First-principles data

CCSD(T)//ωB97X-D3(BJ) predicts that the gas-phase dissociative electron attachment e⁻ + SiMeEt → SiMe + C2H5⁻ (remark: not checked against measurements) has a thermochemical threshold energy at 0 K of 3.21 eV. LC-ωPBE-D3(BJ)/SMD//B3LYP-D4 with no outer waters and a literature proton hydration energy predicts that the aqueous half-reaction [Cu(C2H4NO2)2(H2O)] + e⁻ ⇌ [Cu(C2H4NO2)2]⁻ + H2O (ligand, in any protonation state: glycinate) (remark: the same calculation in ωB97M-V/SMD missed its lab check; the method's mean absolute error on like measurements is 0.44 V) has a standard reduction potential vs SHE of -0.28 V. LC-ωPBE-D3(BJ)/SMD//B3LYP-D4 gives the aqueous cleavage of the Ge-H bond of GeH(GeH3)2-H (a cluster model of germanium) by water (1 further explicit water, in pure water, direct path with no adduct) (remark: this method missed its lab check; ωB97M-V's barriers for Ge and SiGe are far above those from measured etch rates) a Gibbs energy barrier at 25 °C (largest rise from the reactants or any minimum reached first) of 220.4 kJ/mol and a log10 of the Eyring rate per bond in s⁻¹ (25 °C, in pure water) of -25.8. transition-state theory on rev-vdW-DF2//r²SCAN+rVV10 (no better than guessing on published processes) gives the initial uptake of tricarbonyl(trimethylenemethane)ruthenium after the inhibitor butyltrihydroxysilane (100 Pa; a layer with a one-molecule gap in each cell wherever it stays) on uncovered TiN(100) vs. amorphous Si₃N₄ functionalized with NH₂ at 4.3/nm² and NH at 4.3/nm² (precursor at 10 Pa) (remark: this method missed its lab check on sticking probabilities; first steps on ideal surfaces, not a film's selectivity; one patch of a glass that a learned potential made; the slab has a lower form; this approach missed its lab check on selectivity; uptake on Si3N4 is rough; uptake on TiN(100) may be too low) a log10 of the uptake rate on TiN(100) over that on Si3N4 (150 °C) of -32.3, a log10 of the uptake rate on TiN(100) over that on Si3N4 (250 °C) of -26.6 and a log10 of the uptake rate on TiN(100) over that on Si3N4 (350 °C) of -22.7. transition-state theory on optB88-vdW//r²SCAN+rVV10 predicts that the reaction O-H* + SiMe3Cl → O-SiMe3* + HCl (SiMe3Cl = chlorotrimethylsilane) on methylated amorphous SiO₂ with 2.8 Si-CH₃/nm² and 1.4 OH/nm² (model of SiOCH) (1.45 nm² cell, gas at 10 Pa) (remark: r2SCAN+rVV10 missed its lab check on sticking probabilities; one patch of a glass that a learned potential made; the slab may have a lower form) has a Arrhenius activation energy of the reaction from the adsorbed state (250 °C) of 1.33 eV, a log10 of the rate constant of the reaction from the adsorbed state in s⁻¹ (250 °C) of -1.1, a log10 of the reverse rate constant in s⁻¹ (250 °C) of -2.3 and a log10 of the reaction probability per collision (250 °C) of -10.9. PW6B95-D3(BJ)//ωB97X-D3(BJ) predicts that the gas-phase reaction Al(CH3CH(CH3)O)(CH3)2 + SiF(OH)(OSiH3)2 → Al(OSiF(OSiH3)2)(CH3CH(CH3)O)(CH3) + CH4 (second reactant: a molecular model of a silanol beside a fluoride; surface modeled: silica) (remark: not checked against measurements; the new group bends back onto the metal, which a surface may not allow) has a reaction enthalpy at 298 K of -190.4 kJ/mol. PBE0-D3(BJ) predicts that the gas-phase reaction Cu(iPr-amd) → Cu(CH3) + CH3CH(CH3)NC(CH3)NCHCH3 (iPr-amd: N,N'-diisopropylacetamidinate) (remark: not checked against measurements) has a reaction enthalpy at 298 K of 139.0 kJ/mol and a reaction entropy at 298 K and 1 bar of 179 J/(mol K). a collision-limit estimate on r²SCAN-D4//PBE0-D3(BJ) gives the gas-phase reaction Cr(C2H4)(CO)5 → Cr(C2H4)(CO)4 + CO (remark: not checked against measurements) a log10 of an upper bound on the high-pressure rate constant in s⁻¹ (200 °C) of 1.6, a log10 of an upper bound on the high-pressure rate constant in s⁻¹ (300 °C) of 4.5 and a log10 of an upper bound on the high-pressure rate constant in s⁻¹ (400 °C) of 6.6. LAK + Boltzmann transport with a constant mean free path gives MoAs₂ (molybdenum diarsenide) (C2/m, No. 12) (r2SCAN structure, axes b < c < a) (remark: the same calculation in r2SCAN missed its lab check; a component's sign depends on the scattering that is assumed; so anisotropic that a polycrystal's value can lie far from the mean) an ordinary weak-field Hall coefficient at 295 K (negative if electron-like) (averaged over directions) of -1.33 ×10⁻¹⁰ m³/C. transition-state theory on ωB97M-V//r²SCAN+rVV10 predicts that the reaction N-H* + Ru(tmm)(CO)3 → N-Ru(CO)3(tmm·H)* (Ru(tmm)(CO)3 = tricarbonyl(trimethylenemethane)ruthenium) at a full inhibitor layer of acetylacetone (enol) (bound by Hacac + NH2* → C5H7O2* + NH3; 3.4 per nm²), less one molecule per cell, on amorphous Si₃N₄ with 4.3 NH₂ and 4.3 NH per 100 Å² of surface (1.16 nm² cell, gas at 10 Pa) (remark: not checked against measurements; its edge-sharing tetrahedra may be unusually reactive; one patch of a glass that a learned potential made; other bonds change too; the product can fall back, so it assumes a further step that takes 1 s; the slab has a lower form; with estimated vibrations) has a log10 of the net rate per site in s⁻¹, ignoring competing reactions (150 °C) of -28.7, a log10 of the net rate per site in s⁻¹, ignoring competing reactions (250 °C) of -23.4 and a log10 of the net rate per site in s⁻¹, ignoring competing reactions (350 °C) of -21.0. r²SCAN + T-matrix and Boltzmann transport gives the O_P defect in zinc-blende boron monophosphide (F4̄3m, No. 216) (neutral, 1 unpaired electron) (remark: this method missed its lab check; leaves out scattering by the defect's spin or reorientation) a lattice thermal conductivity at 300 K (1e17 defects/cm³) of 472 W/(m K), a lattice thermal conductivity at 300 K (1e18 defects/cm³) of 466 W/(m K), a lattice thermal conductivity at 300 K (1e19 defects/cm³) of 416 W/(m K), a lattice thermal conductivity at 300 K (1e20 defects/cm³) of 241 W/(m K) and a lattice thermal conductivity at 300 K (1e21 defects/cm³) of 84.8 W/(m K). HSE06 on r²SCAN+rVV10 geometries gives antipolar orthorhombic Hf₀.₅Zr₀.₅O₂ (Pbca) with 3.12 cat.% Gd, 3.12 cat.% Sc and charge-compensating oxygen vacancies (1.56% of O sites) (stress-free, one quasi-random Hf15Zr15GdScO63 cell) (remark: not checked against measurements) an energy relative to the polar Pca21 phase of -8.3 meV per formula unit. B2GP-PLYP-D3(BJ)//ωB97X-D3(BJ) gives the gas-phase ion-pair formation e⁻ + ZrF4(py) → ZrF3(py)⁺ + F⁻ + e⁻ (py: pyridine) (remark: not checked against measurements) a thermochemical threshold energy at 0 K of 8.76 eV. TASK predicts that a missing nitrogen atom near the interface of Al₀.₂₅Ga₀.₇₅N coherently grown on GaN(0001) (0.9 Å into the GaN from interface 2, the N face, (000-1), of GaN against Al0.25Ga0.75N, at a site bonded to 1 Al + 3 Ga) (remark: one site in one model; a metastable level in HSE06; the same calculation in HSE06 missed its lab check) has a transition level above valence band of GaN (+3/+2) of 0.21 eV. B2GP-PLYP-D3(BJ)//ωB97X-D3(BJ) gives the gas-phase ion-pair formation e⁻ + ScMe2(OH) → ScMe2⁺ + OH⁻ + e⁻ (remark: not checked against measurements) a thermochemical threshold energy at 0 K of 9.90 eV. ωB97M-V/C-PCM//B3LYP-D4 predicts that the wet-etch step in which HCl in water breaks the Ge-O bond of GeF₃-OSiH₃ (cluster model of the oxide formed on SiGe) (3 further explicit waters, etchant at 1 mol/L, its parts already together, associative path) (remark: this method missed its lab check) has a Gibbs energy of the reactant complex relative to the separated reactants (25 °C) of 45.6 kJ/mol, a Gibbs energy of the first intermediate relative to the separated reactants (adduct, 25 °C) of -17.3 kJ/mol, a Gibbs energy of the second transition state relative to the separated reactants (Ge-O forms and H transfer, 25 °C) of -11.5 kJ/mol, a Gibbs energy of the second intermediate relative to the separated reactants (adduct, 25 °C) of -26.5 kJ/mol, a Gibbs energy of the third intermediate relative to the separated reactants (adduct, 25 °C) of -42.6 kJ/mol and a Gibbs energy of the fourth intermediate relative to the separated reactants (adduct, 25 °C) of -7.6 kJ/mol.